[optB86b-vdW on r²SCAN geometries] HfC (Fm-3m), La migration by the vacancy mechanism, on Hf's site, paired with a vacancy of Hf, rich limits set by the pure elements or spontaneous vacancies, ignoring other compounds (remark: the same calculation in r2SCAN missed its lab check; an upper bound; a lower path may be missing; diffusion in real samples may be far faster): Ea for diffusion, equilibrium cv, Hf-rich = 10.73 eV, Ea for diffusion, equilibrium cv, C-rich = 9.31 eV
[optB86b-vdW on r²SCAN geometries] cubic NbC (Fm-3m), niobium-site zirconium, rich limits from the elemental reference phases or the onset of spontaneous vacancy formation, neglecting secondary compound phases (remark: not checked against measurements): defect formation energy of dissolved Zr, Nb-rich chemical potentials, bulk Zr reference = -1.91 eV, defect formation energy of dissolved Zr, C-rich chemical potentials, bulk Zr reference = -2.03 eV
[PBEsol at r²SCAN's lattice] AlN, pair made of a native nitrogen interstitial and aluminum-site boron, charge -1, Cs symmetry, local vibrational mode: the highest of 3, shared by the defect's N and B: ν_harm = 1183 cm-1
[LAK with a full core hole on r²SCAN geometries] a-InGaZnO (In:Ga:Zn = 3:2:1), mean spectrum of 8 random O atoms, non-defective cell, melt-quench realization 4, spectrum broadened by 1 eV, photon energies calibrated using the experimental ZnO peak (remark: such values missed their lab check; a learned potential made the glass): oxygen K-edge photoabsorption onset (defined by σ reaching 0.25 Mb) = 531.97 eV, E_centroid (O K-edge XAS, 528–548 eV) = 538.50 eV, position of the only O K-edge absorption peak = 534.2 eV
[harmonic transition-state theory on rev-vdW-DF2] Ir–CH2CHCH2 bond cleavage in adsorbed Ir(CH2CHCH2), giving Ir* + CH2CHCH2*, on Ir(100) (remark: this method missed its lab check on barriers; an earlier saddle may be higher): log10(kf/s⁻¹) at 200 °C = 7.9, log10(kf/s⁻¹) at 300 °C = 8.8, log10(kf/s⁻¹) at 400 °C = 9.4, base-10 logarithm of the per-site reverse rate constant in s⁻¹ at 300 °C and unit coverages = 8.7
[HSE06 ΔSCF on r²SCAN+rVV10 geometries] bare β-Ga2O3(010), C atom (in C4H12N2Si; bonded to 3 H and N; C-N 1.50 Å) of reacted SiH(NMe2)3 (split into C4H12N2Si (on Ga and O), H (on Ga) and C2H6N (on Ga)), coverage 0.73 per nm² (remark: its lab check passed, but had no case like this; the surface is metastable, as it has a lower form; other products may be lower): C 1s binding energy (referenced to the vacuum level of the adsorbate-free surface, calibrated to one measured line) = 291.85 eV
[optB88-vdW//rev-vdW-DF2] reaction Al(CH3)3* → Al(CH3)2* + CH3* on Al/Rh-terminated RhAl(110) precovered with 5.9 Cl per nm², cell cross-section 1.01 nm^2 (remark: the same calculation in rev-vdW-DF2 missed its lab check on clean surfaces' barriers; the layer rearranges into a higher form than its reference, and a lower one may exist): reaction barrier measured from the adsorbed reactant = 0.12 eV, Ea,rev (from separately adsorbed products) = 0.53 eV, apparent activation barrier, referenced to the gas-phase reactant = -0.74 eV
[HSE06 on r²SCAN geometries] Sb2Te3, Te knock-on, tetradymite structure, 6 bonded Sb neighbours, 140-atom simulation cell, 0 K, lattice from r2SCAN+rVV10, PKA velocity along [0.07 -1 0.93 0.13], misaligned 47° from the nearest bond direction, straight-line closest approach 1.9 Å to the Te atom 4.0 Å downstream, single MD trajectory after a 13.1 eV recoil (remark: not checked against measurements): trajectory's peak potential energy above that of the defect-free crystal = 9.20 eV